Simulation summary

One HF molecule in amorphous SiO_x (x = 1.5) in a supercell of composition Si$_{44}$O$_{66}$ (at one cell's lowest site, centred 2.42 Å from the nearest atom of the undisturbed glass, closest contact H to O 1.48 Å, at rest) was studied in r2SCAN+rVV10 (remark: the glass is a bond-switching model), where its net AIM charge on the molecule equals -0.06 e, its molecular bond length equals 0.984 Å, its Δr$_{max}$ of the host atoms equals 0.06 Å and its glass strain energy equals 0.10 eV.